Computed values

Task: estimate the r2SCAN with HSE06 band edges result for the CdTe(110)/TiAl interface (remark: this method failed a lab check: a barrier's change between two contacts on one III–V crystal; this method failed a lab check: a barrier's change between two nitrides or other such compounds on Si or Ge).
Answer: electron barrier height -0.0256 eV and hole barrier height 1.27 eV